Simulation summary

CuAuI<sub>2</sub> (P-4m2) | N12 | energy of mixing from CuI and AuI in the F-43m structure: 7.740 meV/atom
Sc<sub>2</sub>CuAg<sub>2</sub> (I4/mmm) | N12 | volume: 17.8 Å³/atom
ordered Cd<sub>0.875</sub>Zn<sub>0.125</sub>Se (P3m1) | PBEsol | lowest optical phonon at the zone centre (negative if imaginary): 17.03 cm⁻¹ | mean lattice thermal conductivity at 300 K: 4.417 W/(m K) | lattice thermal conductivity across the c axis at 300 K: 4.479 W/(m K) | lattice thermal conductivity along the c axis at 300 K: 4.294 W/(m K) | mean lattice thermal conductivity at 300 K with a single isotope of each element: 4.493 W/(m K)
Si<sub>4</sub>C<sub>3</sub>Ge (I-42m), uniaxial strain ∥ [001]: -0.8% | LDA | volume: 12.3 Å³/atom
ordered RbVBr<sub>1.5</sub>Cl<sub>1.5</sub> (Pm) | WC (remark: not the ground state) | largest spin moment on one atom: 2.495 μB
zinc-blende HgSe (F-43m), -0.5% uniaxial strain along [111] | Stillinger-Weber (force field) | energy relative to the unstrained cell: 0.131 meV/atom | uniaxial stress, positive in tension: -0.297 GPa
LiAuO2 (Cmcm) | AK13 (remark: doubtful) | hole mass (harmonic mean over directions): 2.239 m_e
CaPb2SnTe4 (P2/m) | PET-OMat-S (machine-learned potential) | volume: 34.3 Å³/atom
Cu<sub>2</sub>CdSiS<sub>2</sub>Se<sub>2</sub> (Fmm2), at a pressure of 1 GPa | LDA | volume: 19.4 Å³/atom
Al5AsSb4 (R3m), +3% uniaxial strain along [1-100] | PBEsol | volume: 28.3 Å³/atom
YTi<sub>2</sub>Al<sub>9</sub> (P-3m1) | r2SCAN | density: 3.564 g/cm³ | mean distance to the nearest neighbour: 2.791 Å | lattice constant a: 5.747 Å | lattice constant c: 6.964 Å | mean distance from Y to its 12 nearest neighbours: 2.903 Å | mean distance from Ti to its 12 nearest neighbours: 2.845 Å
Au<sub>5</sub>Ag (Cmmm), uniaxial strain ∥ [010]: -1% | EAM (force field) | energy relative to the unstrained cell: 0.247 meV/atom | uniaxial stress, positive in tension: -0.463 GPa
ordered CdS<sub>0.75</sub>Se<sub>0.25</sub> (Pmm2) | r²SCAN+D4 | static dielectric constant: 9.2
Sn<sub>2</sub>OFBr (Cmme), shear strain of +3.6% between the [010] and [001] directions | r²SCAN+D3(BJ)-ATM | energy relative to the unstrained cell: -0.475 meV/atom | shear stress: 0.301 GPa
Cs2ThAu2Se4 (C2/m), on the lattice of Rb2ThAu2Se4 | HSE06 | calculated band gap: 1.60 eV
CrHfAs<sub>2</sub> (P-3m1), (0001) biaxial strain, ε<sub>∥</sub> = +2%, ε<sub>⊥</sub> = 0 | HSE06 | net magnetic moment: 0.00 μB/atom
Hf2ZrTiN4 (P3m1) | PBEsol (remark: without LO-TO splitting) | highest zone-center phonon frequency: 669 cm-1
MnFe2Al (Fm-3m) | HSE06 (remark: not the ground state) | density of states within about 0.2 eV of the Fermi level: 0.625 states/eV per atom | spin polarisation near the Fermi level: -63.92 % | largest spin moment on one atom: 4.000 μB
Ba<sub>2</sub>LaZrO<sub>6</sub> (C2/m) | HSE06 (remark: without LO-TO splitting) | highest zone-center phonon frequency: 675 cm-1
MgZnTe2 (I-42d) | LDA | calculated smallest direct gap: 1.585 eV
SrMg<sub>6</sub>In<sub>2</sub> (P4/mmm) | vdW-DF3-opt2 (remark: without LO-TO splitting) | highest zone-center phonon frequency: 237 cm-1
ZnSiN2 (P3m1), -0.75% uniaxial strain along [11-20] | PBEsol on HSE06 bands+SOC | electron mobility at 300 K (mean over directions): 497.1 cm²/(V s) | electron mobility at 300 K (along the stress): 518.4 cm²/(V s) | electron mobility at 300 K (across the stress, on average): 486.4 cm²/(V s) | hole mobility at 300 K (mean over directions): 37.11 cm²/(V s) | hole mobility at 300 K (along the stress): 67.94 cm²/(V s) | hole mobility at 300 K (across the stress, on average): 21.70 cm²/(V s)
Sr<sub>2</sub>CoCu (R3m) | r2SCAN (remark: doubtful: the cell isn't fully relaxed) | calculated band gap: 0.00 eV
Cs<sub>2</sub>ScLuS<sub>4</sub> (P-3m1) | LDA | calculated smallest direct gap: 2.319 eV